First-principles data

zirconium disilicide (021) [Cmcm] deposited on magnesium stannide (111) [Fm3̄m] by r2SCAN+rVV10 (remark: this method failed a lab check: work of separation) → separation work 1.09 J/m2
molybdenum disilicide (101) [I4/mmm] deposited on chromium nitride (100) [Fm3̄m] by r2SCAN+rVV10 → minimum distance across the interface d_min 1.81 Å, interface dipole potential 1.05 eV
P212121 KAs(001) on I4/mmm Sr4As2O(101) by r2SCAN+rVV10 → separation work 0.59 J/m2, minimum distance across the interface d_min 2.73 Å, interface dipole potential -0.22 eV
R-3c Al2O3(0001) on P-3m1 BaMg2Bi2(0001) by r2SCAN+rVV10 with HSE06 band edges → valence band offset (Al₂O₃ relative to BaMg₂Bi₂) -5.07 eV, conduction band offset (Al₂O₃ relative to BaMg₂Bi₂) 2.56 eV